Formula, Space group, Functional, Result
ordered Ba2.5Ca0.5GaO, "I4/mmm, no. 139", HSE06, density of states within about 0.4 eV of the Fermi energy 0.511 states/eV per atom; modulus of rigidity (Hill average) 21.39 GPa; E_VRH 53.18 GPa; highest Γ-point phonon frequency of the simulation cell 371.7 cm-1; VRH Poisson's ratio 0.243; longitudinal wave velocity of the polycrystalline aggregate 3.598 km s⁻¹
As2BaBeSr, "Cm, no. 8", WC, density of states within about 0.4 eV of the Fermi energy 0.131 states/eV per atom